First-principles data

Task: estimate the DFT-r2SCAN result for InGaP2 (space group R3m).
Answer: V/N 22.9 Å3/atom

Q: What does SevenNet-l3i5 (machine-learned potential) give for Cr5Cu (space group P4/mmm)?
A: The shear modulus (VRH average) is 55.12 GPa, the Young's modulus (Voigt–Reuss–Hill average) is 151.0 GPa, the c11 is 222.5 GPa, the c12 is 168.2 GPa, the c13 is 170.5 GPa and the c33 is 299.9 GPa.

Task: estimate the DFT-r2SCAN result for FeCo4In5 (space group No. 123).
Answer: D(E) averaged from about 0.2 eV below to about 0.2 eV above EF 0.580 states/eV per atom, spin polarization near the Fermi level -32.97 % and highest spin magnetic moment among all atomic sites 2.729 Bohr magnetons

Q: What does DFT-HSE06 give for Ag2SiSe2S (space group Cmc21)?
A: The electron effective mass m* is 0.19 m_0.

Q: What does SevenNet-l3i5 (machine-learned potential) give for ScBiIn2O6 (space group No. 187)?
A: The V/N is 14.5 Å3/atom.

Task: estimate the DFT-r2SCAN result for Tl2NbO3F (space group I4mm) (-0.5% uniaxial strain along [100]).
Answer: cell parameter along the c axis 15.23 angstrom, ρ 7.979 g/cc, mean nearest-neighbour distance 2.214 angstrom, maximum first-shell Nb–neighbour separation r_max 2.230 angstrom and average lateral strain 0.181 %

Task: estimate the DFT-r2SCAN result for Zn6SnSiNF (space group No. 216).
Answer: ρ 6.176 g/cc, mean nearest-neighbour distance 2.264 angstrom, lattice parameter a 8.505 angstrom and average distance from the Zn site to its 2 nearest neighbors 2.126 angstrom

Task: estimate the DFT-PBEsol result for Mo2Cr3C2 (space group No. 12).
Answer: min. optical phonon freq. at Γ (imag. as negative) 175.3 cm^-1

Q: What does DFT-PBEsol give for K2NiH4 (space group No. 139)?
A: The formation energy from the elements is -0.16 eV atom⁻¹.

Task: estimate the PET-OMat-S (machine-learned potential) result for ZnSc2GeN4 (space group No. 121).
Answer: c44 60.57 GPa, Poisson's ratio νH in the Hill approximation 0.330, aggregate compressional wave velocity VP 6.870 km s⁻¹, isotropic aggregate VS 3.457 km s⁻¹ and ΘD (elastic) 487.7 K

Task: estimate the BEEF-vdW result for TaPt (space group Pmma).
Answer: isotropic aggregate VS 2.311 km s⁻¹ and ΘD (elastic) 301.7 K

Task: estimate the B1WC result for TlPbBr3 (space group No. 62).
Answer: theoretical Eg (direct) 3.575 eV

Task: estimate the PET-OMat-S (machine-learned potential) result for Pt6HfGe4 (space group P-6m2).
Answer: V/N 16.8 Å3/atom

Q: What does rVV10 give for C16H22O8 (space group No. 2) (under 1 GPa) (remark: doubtful: the cell isn't fully relaxed)?
A: The theoretical Eg is 2.57 eV.

Task: estimate the HLE16 result for Rb3SbO4 (space group Imm2) (on the lattice of Cs3SbO4).
Answer: electron effective mass m* 0.78 m_0

Task: estimate the PET-OMat-S (machine-learned potential) result for BeSnZnSe3 (space group P3m1) (remark: doubtful: it relaxed to a cell whose proportions differ from the given one's by over 8%).
Answer: V/N 28.6 Å3/atom